{"formula": "triclinic Si2GeN4", "sg": "P1, No. 1", "case": "Ga_Ge center (site 2 of 4), 1 in 4", "xc": "r²SCAN", "remark": "doubtful: the moment doesn't fit the electron count, so bands are partly filled on this k-mesh", "M_tot per cell [Bohr magnetons]": 0.507, "largest atomic spin magnetic moment [Bohr magnetons]": 0.137}
{"formula": "tetragonal EuNi2As2", "sg": "I4/mmm, No. 139", "case": "Cu_Ni center, 25% Cu", "xc": "GGA-PBE", "M_tot per cell [Bohr magnetons]": 13.57, "largest atomic spin magnetic moment [Bohr magnetons]": 6.486}
{"formula": "Ge3Si3N8", "sg": "C2", "case": "neutral N vacancy (site 4 of 4), 28-atom cell", "xc": "r²SCAN", "M_tot per cell [Bohr magnetons]": 1, "largest atomic spin magnetic moment [Bohr magnetons]": 0.212}
{"formula": "trigonal Ge2Y2Te5", "sg": "P-3m1, No. 164", "case": "neutral Y_i center, 36-atom cell", "xc": "rev-vdW-DF2", "remark": "doubtful", "M_tot per cell [Bohr magnetons]": 0.130, "largest atomic spin magnetic moment [Bohr magnetons]": 0.023}
{"formula": "2H-SiC", "sg": "P63mc, No. 186", "case": "neutral C_i center, 36-atom cell", "xc": "rSCAN", "M_tot per cell [Bohr magnetons]": 2, "largest atomic spin magnetic moment [Bohr magnetons]": 0.370}
{"formula": "trigonal Se", "sg": "P3121, No. 152", "case": "neutral V_Se center, 27-atom cell", "xc": "DFT-LDA", "M_tot per cell [Bohr magnetons]": 0.000, "largest atomic spin magnetic moment [Bohr magnetons]": 0.000}
{"formula": "trigonal InAlSb2", "sg": "P3m1, No. 156", "case": "neutral Al_Sb center (next to 1 Al and 3 In), 36-atom cell", "xc": "optB88-vdW", "remark": "doubtful", "M_tot per cell [Bohr magnetons]": 0.169, "largest atomic spin magnetic moment [Bohr magnetons]": 0.038}